Calculated properties

| formula | case | functional | remark | result |
|---|---|---|---|---|
| the reaction CH3CH(CH)NC(CH3)NCH(CH)CH3* → CH3CH(C)NC(CH3)NCH(CH)CH3* + H* on Co(0001) | - | harmonic transition-state theory on r2SCAN+rVV10//rev-vdW-DF2 | the same calculation in rev-vdW-DF2 missed its lab check on barriers; its magnetic state may differ from rev-vdW-DF2's | log10 of the forward rate constant in s⁻¹ at 200 °C 4.2; log10 of the forward rate constant in s⁻¹ at 300 °C 5.8; log10 of the forward rate constant in s⁻¹ at 400 °C 6.9; log10(k_rev/s⁻¹) at 300 °C, per site at unit coverages 9.4 |
| bare W(110) surface | HfI4 adsorbed on a full inhibitor layer of butanethiol (bound by BuSH → C4H9* + S* + ½ H2; 2.7 per nm²), lateral cell area: 1.48 nm² | transition-state theory on r2SCAN+rVV10 | not checked against measurements; with estimated vibrations | Arrhenius E_a for molecular desorption at 250 °C 0.61 eV; log10 A (s⁻¹), molecular desorption, 250 °C 18.0; log10 of the first-order rate constant for molecular desorption in s⁻¹ at 150 °C 10.7; log10 of the first-order rate constant for molecular desorption in s⁻¹ at 250 °C 12.1; log10 of the first-order rate constant for molecular desorption in s⁻¹ at 350 °C 13.1 |
| the reaction Rh(cyclo[C(CHCH3)CHCHCHCH])(cod)* → Rh(cod)* + cyclo[C(CHCH3)CHCHCHCH]* on Rh(111) | cod: 1,5-cyclooctadiene | harmonic transition-state theory on optB88-vdW//rev-vdW-DF2 | the same calculation in rev-vdW-DF2 missed its lab check on barriers | log10 of the forward rate constant in s⁻¹ at 200 °C 12.8; log10 of the forward rate constant in s⁻¹ at 300 °C 12.9; log10 of the forward rate constant in s⁻¹ at 400 °C 13.0; log10(k_rev/s⁻¹) at 300 °C, per site at unit coverages 6.1 |
| amorphous In-Ga-Zn oxide (In:Ga:Zn = 2:1:1) | Zn atom (neighbours O at 1.93, 1.95, 2.01 and 2.17 Å; nearest metal In at 2.97 Å; 2.18 Å from the defect) at an O vacancy (charge +1; the missing O was bonded to 3 In and 1 Zn; nearest metals In at 2.1 Å, Zn at 2.2 Å, In at 2.3 Å, In at 2.5 Å and Ga at 3.3 Å) | r2SCAN | a learned potential made the glass; it may ionize in a larger cell; this form is never the stable one in HSE06 | site-projected s spin magnetisation (PAW sphere) 0.008 electrons; p spin population ρ_p inside the atom's PAW sphere 0.004 electrons; d contribution to the atomic spin moment inside the PAW sphere 0.003 electrons |